Calculated properties

glassy SiC:H (52 at.% Si, 16 at.% C and 32 at.% H, mass density 2.155 g cm⁻³) was studied in r2SCAN+rVV10 (remark: a learned potential made the glass), where its elastic modulus (E) equals 88.8 GPa, its avg. bond length equals 2.194 Å, its ΔEf equals 0.154 eV/atom and its p equals 2.7 GPa.
Within r²SCAN, glassy Sn24.9Si4.8In4.4O65.9 (remark: a learned potential made the glass) is found to have an εs of 13.4.
Within r2SCAN with HSE06's shift, amorphous Ge25Se48Te27 (remark: a learned potential made the glass; this method failed a lab check: Tauc gap, between like materials) is found to have a calculated band gap energy by the Tauc method of 1.22 eV.
Within r²SCAN, amorphous La74Al20Zr6 oxide (remark: a learned potential made the glass) is found to have an εs of 23.8.
glassy Si37.8La2.8O18.4N41 was studied in r2SCAN+rVV10 (remark: a learned potential made the glass), where its ρ equals 3.221 g/cm³, its elastic modulus (E) equals 188 GPa, its average cation coordination equals 4.23, its avg. bond length equals 1.827 Å and its ΔEf equals -1.65 eV/atom.
Within r²SCAN, glassy Zn18.3Ga12.9W7.8O61 (remark: a learned potential made the glass) is found to have an εs of 10.9.
glassy Hf20.6La9.9Si9.1O32.6N27.8 was studied in r²SCAN (remark: a learned potential made the glass), where its εs equals 19.1.
Within r²SCAN, glassy Hf21Ti12.3O66.7 (remark: a learned potential made the glass) is found to have an εs of 22.1.
glassy Si30Al5.6Ti1.9O43.1N19.4 was studied in a learned potential, where its ρ equals 2.636 g/cm³, its total atom concentration equals 77.62 atoms/nm³ and its mean coordination of the cations equals 4.054.
glassy Hf16.4Si13.1Nb3.3O67.2 was studied in r2SCAN+rVV10 (remark: a learned potential made the glass), where its ρ equals 5.851 g/cm³, its elastic modulus (E) equals 104 GPa, its average cation coordination equals 5.28, its avg. bond length equals 1.938 Å and its ΔEf equals -3.28 eV/atom.
glassy Si30.7Mg9.7O37N22.7 was studied in r2SCAN+rVV10 (remark: a learned potential made the glass), where its ρ equals 2.793 g/cm³, its elastic modulus (E) equals 139 GPa, its average cation coordination equals 4.21, its avg. bond length equals 1.794 Å and its ΔEf equals -2.20 eV/atom.
glassy Hf19.9Ta8.5Al4.2O67.4 was studied in r²SCAN (remark: a learned potential made the glass), where its εs equals 19.1.
Within HSE06, glassy germanium-silicon-arsenic-tellurium-selenium (18 at.% Ge, 16 at.% Si, 13 at.% As, 43.5 at.% Te and 9.5 at.% Se) (remark: a learned potential made the glass) is found to have a calculated energy gap excluding band tails of 1.55 eV.
Within r²SCAN, glassy Nb10.9Al9.6Ti6.6Ge6O66.9 (remark: a learned potential made the glass) is found to have an εs of 14.6.
glassy Si22.8B15.8O45.4N16 was studied in r2SCAN+rVV10 (remark: a learned potential made the glass), where its ρ equals 2.274 g/cm³, its elastic modulus (E) equals 76.0 GPa, its average cation coordination equals 3.54, its avg. bond length equals 1.569 Å and its ΔEf equals -2.25 eV/atom.
glassy Ti18.3W6.8Hf5.9O68.9 was studied in r2SCAN with HSE06's shift (remark: a learned potential made the glass), where its calculated band gap energy by the Tauc method equals 4.11 eV and its optical constant n at 633 nm equals 2.205.
Within a learned potential, glassy arsenic-tellurium-selenium (15 at.% As, 18.7 at.% Te and 66.3 at.% Se) is found to have a ρ of 4.524 g/cm³, a total atom concentration of 31.15 atoms/nm³ and a mean coordination number of 2.172.
Within r2SCAN with HSE06's shift, glassy germanium-tellurium-sulfur (20 at.% Ge, 38 at.% Te and 42 at.% S) (remark: a learned potential made the glass) is found to have an optical constant n at 1550 nm of 2.955.
amorphous Sn62In27Ga6Si5 oxide was studied in r2SCAN+rVV10 (remark: a learned potential made the glass), where its ρ equals 6.380 g/cm³, its elastic modulus (E) equals 111 GPa, its average cation coordination equals 5.72, its avg. bond length equals 2.069 Å and its ΔEf equals -1.82 eV/atom.
Within r2SCAN with HSE06's shift, glassy germanium-silicon-tellurium (32 at.% Ge, 24 at.% Si and 44 at.% Te) (remark: a learned potential made the glass; this method failed a lab check: Tauc gap, between like materials) is found to have a calculated band gap energy by the Tauc method of 0.688 eV.
glassy germanium-antimony-tellurium-selenium (13 at.% Ge, 19 at.% Sb, 28 at.% Te and 40 at.% Se) was studied in r2SCAN with HSE06's shift (remark: a learned potential made the glass), where its optical constant n at 1550 nm equals 3.456.
non-crystalline iron-zirconium-boron (74 at.% Fe, 10 at.% Zr and 16 at.% B) was studied in r²SCAN (remark: a learned potential made the glass), where its ρ equals 7.290 g/cm³, its mean coordination number equals 12.1, its avg. bond length equals 2.554 Å and its ΔEf equals 0.0223 eV/atom.
Within r2SCAN with HSE06's shift, glassy Si31.1Ba2.2Al1.9B1.9O49.1N13.9 (remark: a learned potential made the glass) is found to have a calculated band gap energy by the Tauc method of 5.65 eV and an optical constant n at 633 nm of 1.611.
Within r2SCAN+rVV10, glassy Hf14.4Ba14.1Zr9.5O62 (remark: a learned potential made the glass) is found to have a ρ of 6.602 g/cm³, an elastic modulus (E) of 76.1 GPa, an average cation coordination of 6.32, an avg. bond length of 2.369 Å and a ΔEf of -3.55 eV/atom.